1. Cs2CuSbBr6 [Amm2]: HSEsol net spin moment 0.00 μB per atom